| crystal | space group | method | volume per atom [Å3/atom] |
|---|---|---|---|
| orthorhombic Er3O4Br | No. 63 | DFT (PBE) | 15.6 |
| triclinic PdSe5 | No. 2 | r2SCAN+rVV10 | 24.6 |